Computed values

- CuGaTeS (Cc), +2% biaxial strain in the (001) plane: PET-MAD-S 1.6 (machine-learned potential) E(ε) − E(0) 4.082 meV per atom, avg. in-plane stress (+ = tension) 1.417 GPa
- Pd₂AuAgSn₄ (P3̄m1, trigonal), +1% uniaxial strain parallel to [0001]: OFR2 (remark: doubtful) E(ε) − E(0) 0.249 meV per atom
- Rh2O3(II)-type iron(III) oxide, (100) biaxial strain, ε = -2.25%: r²SCAN (remark: doubtful) E(ε) − E(0) 10.05 meV per atom
- Nb₄V₂Mo₃ (P3̄m1, trigonal), (0001) biaxial strain, ε = +1%: SevenNet-l3i5 (machine-learned potential) E(ε) − E(0) 1.374 meV per atom, avg. in-plane stress (+ = tension) 1.352 GPa
- M-niobium(V) oxide, +2% uniaxial strain parallel to [110]: PBEsol E(ε) − E(0) 4.563 meV per atom, uniaxial stress (tension positive) 4.924 GPa, reciprocal of the direction-averaged inverse hole effective mass 6.830 m₀
- MnRh₅Cu₂ (I4/mmm, tetragonal), (100) plane strained biaxially by +1.6%, remaining dimensions unchanged: PET-OMat-S (machine-learned potential) E(ε) − E(0) 8.161 meV per atom, avg. in-plane stress (+ = tension) 6.121 GPa
- Ga₄Al₄Sb₅As₃ (P3m1, trigonal), (112̄0) biaxial strain, ε = -1.5%: PBEsol E(ε) − E(0) 4.513 meV per atom, avg. in-plane stress (+ = tension) -1.802 GPa
- ZnCN2 (R-3m), +1% uniaxial strain along [1-100]: vdW-DF2 E(ε) − E(0) 0.480 meV per atom, uniaxial stress (tension positive) 1.179 GPa
- SnGe₄Te₅ (Cm, monoclinic), -1% uniaxial strain parallel to [100]: PBEsol E(ε) − E(0) 0.403 meV per atom, uniaxial stress (tension positive) -0.449 GPa
- Sn₃SeTe₂ (P3̄m1, trigonal), +1% uniaxial strain parallel to [0001]: r²SCAN E(ε) − E(0) 0.478 meV per atom, uniaxial stress (tension positive) 0.506 GPa
- Hg₂Zn₂S₃Te (R3m, rhombohedral), (112̄0) plane strained biaxially by +1%, remaining dimensions unchanged: PET-MAD-S 1.6 (machine-learned potential) E(ε) − E(0) 2.086 meV per atom, avg. in-plane stress (+ = tension) 1.314 GPa
- In₇P₅As₂ (I4̄m2, tetragonal), (100) biaxial strain, ε = +1.5%: PBEsol E(ε) − E(0) 4.412 meV per atom, avg. in-plane stress (+ = tension) 1.789 GPa
- stannic oxide (Fd3̄m, cubic), applied [110]–[001] shear of +3%: PBEsol E(ε) − E(0) 2.977 meV per atom, τ 2.131 GPa
- Cd₂SeTe (P4̄m2, tetragonal), +2% uniaxial strain parallel to [100]: Stillinger-Weber (force field) E(ε) − E(0) 2.392 meV per atom, uniaxial stress (tension positive) 1.248 GPa
- Mn₂FeAl₃ (P4/mmm, tetragonal), (001) plane strained biaxially by +2%, remaining dimensions unchanged: PET-OMat-S (machine-learned potential) E(ε) − E(0) 9.703 meV per atom, avg. in-plane stress (+ = tension) 5.768 GPa
- BaLaCuS2Se (Cmcm), +1.5% biaxial strain in the (100) plane: PBEsol E(ε) − E(0) 2.667 meV per atom, avg. in-plane stress (+ = tension) 1.231 GPa
- Cd3ZnS3Te (P3m1), +2% uniaxial strain along [11-20]: SevenNet-0+D3(BJ) (machine-learned potential) E(ε) − E(0) 0.170 meV per atom, uniaxial stress (tension positive) 0.408 GPa
- NbV₅ (Cmmm, orthorhombic), (001) biaxial strain, ε = -1.5%: PET-OMAD-S (machine-learned potential) E(ε) − E(0) 3.990 meV per atom, avg. in-plane stress (+ = tension) -3.194 GPa
- AuCl3 (P21/c), -1% uniaxial strain along [100]: r2SCAN+D3(BJ) E(ε) − E(0) 0.217 meV per atom, uniaxial stress (tension positive) -0.160 GPa
- MoAs2 (C2/m), +2% biaxial strain in the (010) plane: PET-MAD-S 1.6 (machine-learned potential) E(ε) − E(0) 10.25 meV per atom, avg. in-plane stress (+ = tension) 4.552 GPa
- HfZrSi₄C₆ (Cm, monoclinic), (001) plane strained biaxially by +2%, remaining dimensions unchanged: HSE06 (remark: doubtful: two programs disagree under PBEsol) E(ε) − E(0) 13.33 meV per atom
- Pb₆CdSTe₆ (R3m, rhombohedral), (0001) biaxial strain, ε = +1%: GFN1-xTB (tight binding) E(ε) − E(0) 1.290 meV per atom, avg. in-plane stress (+ = tension) 0.711 GPa
- aluminum tetraoxycarbide (Cmc2₁, orthorhombic), +1% uniaxial strain parallel to [001]: r²SCAN E(ε) − E(0) 0.595 meV per atom, uniaxial stress (tension positive) 1.682 GPa
- In₆GaBi (P4/mmm, tetragonal), (100) biaxial strain, ε = +3%: PBEsol (remark: doubtful) E(ε) − E(0) 5.376 meV per atom